First-principles data

first transition state in the aqueous cleavage of the Si-O bond of Si(CH3)(OH)2-OSi(OH)3 (a cluster model of a low-k organosilicate) by acid hydrolysis with H3O⁺, 3 further explicit waters, etchant at 1 mol/L, associative path; at this point: Si-O forms and H transfer; ωB97M-V/SMD//B3LYP-D4; WBI(Si–O_leaving): 0.46; IAO partial charge of the central Si: 1.79 e; intrinsic atomic orbital (IAO) charge of the departing oxygen: -0.90 e; Si-O Wiberg bond order (forming bond): 0.32
second transition state in the aqueous cleavage of the Si-O bond of Si(CH3)-O at a corner of the cage Si4O6, whose other corners bear H (a cluster model of a low-k organosilicate) by F⁻, 3 further explicit waters, etchant at 1 mol/L, associative path; at this point: Si-O breaks; ωB97M-V/SMD//B3LYP-D4; WBI(Si–O_leaving): 0.26; IAO partial charge of the central Si: 1.81 e; intrinsic atomic orbital (IAO) charge of the departing oxygen: -1.05 e
the second transition state in the aqueous cleavage of the Si-O bond of Si(OH)3-OZr(OH)3 (a cluster model of a silicate of Zr) by acid hydrolysis with H3O⁺, 3 further explicit waters, etchant at 1 mol/L, associative path; at this point: H transfer; ωB97M-V/SMD//B3LYP-D4; WBI(Si–O_leaving): 0.58; IAO partial charge of the central Si: 1.88 e; intrinsic atomic orbital (IAO) charge of the departing oxygen: -0.84 e
the first transition state in the aqueous cleavage of the Si-O bond of Si(OH)F2-OSi(OH)3 (a cluster model of SiO2) by HF, 3 further explicit waters, etchant at 1 mol/L, associative path; at this point: Si-F forms; ωB97M-V/SMD//B3LYP-D4; WBI(Si–O_leaving): 0.73; IAO partial charge of the central Si: 2.04 e; intrinsic atomic orbital (IAO) charge of the departing oxygen: -1.02 e; Si-F Wiberg bond order (forming bond): 0.18
TS2 for Si–O cleavage in Si(OH)3-OSiF3 (SiO2 cluster model) by HF + H3O⁺ in water, 3 further explicit waters, etchant at 1 mol/L, its parts already together, associative path; at this point: Si-O breaks and H transfer; ωB97M-V/SMD//B3LYP-D4; WBI(Si–O_leaving): 0.24; IAO partial charge of the central Si: 1.97 e; intrinsic atomic orbital (IAO) charge of the departing oxygen: -0.90 e
second transition state in the aqueous cleavage of the Si-O bond of Si(OSiH3)2F-OSiH3 (a cluster model of SiO2) by acid hydrolysis with H3O⁺, 3 further explicit waters, etchant at 1 mol/L, associative path; at this point: Si-O breaks and 2 H transfers; ωB97M-V/SMD//B3LYP-D4; WBI(Si–O_leaving): 0.19; IAO partial charge of the central Si: 1.98 e; intrinsic atomic orbital (IAO) charge of the departing oxygen: -0.87 e
first intermediate in the aqueous cleavage of the Si-O bond of Si-OH at a corner of the cage Si4O6, whose other corners bear H (a cluster model of SiO2) by HF, 3 further explicit waters, etchant at 1 mol/L, associative path; at this point: adduct; ωB97M-V/SMD//B3LYP-D4; WBI(Si–O_leaving): 0.69; IAO partial charge of the central Si: 1.90 e; intrinsic atomic orbital (IAO) charge of the departing oxygen: -0.84 e; Wiberg bond order of the new Si–F bond: 0.49
second intermediate in the aqueous cleavage of the Si-O bond of Si(OH)3-OSiH3 (a cluster model of SiO2) by HF2⁻ with NH4⁺, 3 further explicit waters, etchant at 1 mol/L, its parts already together, associative path; at this point: adduct; ωB97M-V/SMD//B3LYP-D4; WBI(Si–O_leaving): 0.38; IAO partial charge of the central Si: 1.92 e; intrinsic atomic orbital (IAO) charge of the departing oxygen: -0.89 e; Wiberg bond order of the new Si–F bond: 0.52